DFT results

rhombohedral Mg3N2 in R-3c, rhombohedral by DFT-r2SCAN → formation energy -0.9 eV/atom; vs measured: Mg3N2 (Ia-3): formation enthalpy -115 kcal/mol (298 K)
tetragonal InBi in P4/nmm, tetragonal by r2SCAN+rVV10 → formation energy 0.0 eV/atom
orthorhombic MoO3 in Pnma, orthorhombic by r2SCAN+U → formation energy -1.8 eV/atom; vs measured: MoO3 (molybdite, Pnma): formation enthalpy -1.931 eV/atom (298 K)
tetragonal TaGa2Al in P4/mmm, tetragonal by DFT-r2SCAN → formation energy -0.1 eV/atom
trigonal Ga2Ti3O8 in P-3m1, trigonal by DFT-r2SCAN → formation energy -2.7 eV/atom
tetragonal Na4Bi2S in I4/mmm, tetragonal by r2SCAN+rVV10 → formation energy -0.7 eV/atom
rhombohedral K3TlNbO3F3 in R3c, rhombohedral by r2SCAN+rVV10 → formation energy -2.6 eV/atom
GeSiB5 in P21/c by DFT-r2SCAN → formation energy 0.0 eV/atom